crystal & symmetry & method & mean Bader atomic volume of cobalt [Å3] & mean Bader atomic volume of nickel [Å3] & mean Bader atomic volume of rhodium [Å3] & mean Bader atomic volume of platinum [Å3] \\
\hline
CoNiRhPt & I$\bar{4}$m2, No. 119 & r²SCAN & 9.9 & 10.3 & 14.5 & 17.0 \\